We ran RPBE on rescaled rev-vdW-DF2 geometries on subsurface interstitial O under the stepped Ru(10-15) surface (the most weakly bound atom of an adsorbed layer of 14.8 O atoms/nm² (15 per cell), with the others left on the surface, most stable site 2.15 to 4.3 Å deep) (remark: the same calculation in rev-vdW-DF2 missed its lab check on pure metals) and found that its energy relative to O on the surface is 2.66 eV.